Within r²SCAN, Bi1 La2 O6 Rh1 (P21/c) is found to have a VB1–VB2 splitting of 0.00 eV.
Within r²SCAN, Al2 La1 Zn10 (Fmmm) is found to have a formation energy per atom of -0.2 eV per atom.
Ag1 F8 Li2 Pt1 (Cmmm) was studied in r²SCAN, where its Pt–F nearest-neighbor distance equals 1.94 angstrom, its Li–F nearest-neighbor distance equals 2.01 angstrom and its Ag–F nearest-neighbor distance equals 2.03 angstrom.
Within r²SCAN, Al1 Cu2 Ni3 (P-3m1) is found to have a formation energy per atom of -0.2 eV per atom.
Nb4W3Mo (Pmmm) was studied in r²SCAN, where its hyperbolic bandwidth equals 0.00 eV and its average interband dielectric loss factor ε″ over the 800–2500 nm band equals 28.
Within r2SCAN+rVV10, S1 Sr2 Te1 (P63/mmc) is found to have an electron occupation of the 5s subshell per tellurium atom of 1.8, a barycentre of the filled part of the Te 5s band referenced to the valence band edge Ev of -9.75 eV, an electron occupation of the 5p subshell per tellurium atom of 5.4, a barycentre of the filled part of the Te 5p band referenced to the valence band edge Ev of -1.31 eV, an electron occupation of the 3p subshell per sulfur atom of 5.4 and a barycentre of the filled part of the S 3p band referenced to the valence band edge Ev of -2.28 eV.
Mg1 Pd6 Y1 (P4/mmm) was studied in r²SCAN, where its DOS at the Fermi level equals 0.85 per eV per atom.
CoTiTeO6 (P-31c) was studied in r2SCAN+U, where its pressure derivative of the band gap equals -22.4 meV/GPa, its computed band gap volume deformation potential equals 3.02 eV, its computed slope of the minimum direct gap vs. ln(V/V0) equals 3.65 eV, its logarithmic derivative of the magnetic moment with respect to volume equals 0.02 and its inverse volume compressibility equals 135 GPa.
IrPtZn2 (P4/mmm) was studied in r²SCAN, where its density of states at the Fermi level with spin-orbit coupling equals 0.26 per eV per atom and its cohesion energy calculated with SO coupling equals 4.01 eV per atom.
Within r²SCAN, gadolinium copper oxide (I4/mmm) is found to have a B/G of 2.30, a compressional wave velocity of 5.49 km/s, a shear wave velocity of 2.88 km/s, a mean acoustic wave velocity of 3.22 km/s, a Debye characteristic temperature of 411 K and a minimum lattice thermal conductivity κ_min of 1.1 W/m-K.
Within r²SCAN, B4 Ca2 Co2 Ir2 Rh1 (Fmmm) is found to have a mean Bader atomic volume of calcium of 12.7 Å3, a mean Bader atomic volume of cobalt of 12.7 Å3, a mean Bader atomic volume of rhodium of 19.9 Å3, a mean Bader atomic volume of iridium of 19.3 Å3 and a mean Bader atomic volume of boron of 8.6 Å3.
Np3 Rb4 S8 Y1 (R-3m) was studied in r2SCAN+rVV10 shifted to the HSE06 gap, where its refractive index extrapolated to infinite wavelength equals 2.34, its electronic dielectric constant equals 5.49, its index of refraction n for 589 nm light equals 2.59, its birefringence in the long-wavelength limit equals 0.354, its Δn(589 nm) equals 0.521 and its photon energy hν at the 1 per micron onset of direct absorption equals 1.54 eV.
Within r2SCAN+rVV10, Cl1 O1 Rb3 (Pnma) is found to have a VB1–VB2 splitting of 0.00 eV.
Within r²SCAN, Co3 V1 Zn2 (Cmmm) is found to have an average Bader charge of V of 1.04 e, an average Bader charge of Co of -0.40 e and an average Bader charge of Zn of 0.08 e.
Within r²SCAN, Rh1 Sn1 Y1 (Pnma) is found to have a Drude plasma energy ħΩ_p of 2.95 eV, a square root of the mean-square Fermi velocity of 3.76 ×10⁵ m/s, a ρλ of 23.2 ×10⁻¹⁶ Ω m², a minimum unscreened plasma frequency of 2.52 eV, a largest principal plasma frequency of 3.36 eV and a resistivity–mean free path product along the best axis of 17.1 ×10⁻¹⁶ Ω m².
Within r2SCAN+U, O6 Pu1 Ru1 Sr2 (P21/c) is found to have a volume of 14 Å3/atom.